Simulation summary

- non-crystalline Nb$_{2}$O$_{5}$, reaction Nb-O + H2 → Nb-H + H-O of one molecule with one Nb-O bond, in the activated complex for reaction at Nb in 6-fold O coordination, cleaving a typical 1.86 Å bond to O that links 2 Nb at an angle of 145°: r2SCAN+rVV10 (remark: a learned potential made the glass; other bonds change too; reducing the cations instead may be far more favourable; the attacked bond doesn't fully break) Bader effective charge of the Nb being attacked 2.77 e, Bader charge of the leaving oxygen -1.15 e, Bader charge on the attacking H atom of the molecule -0.34 e, Bader charge on the transferred H atom 0.41 e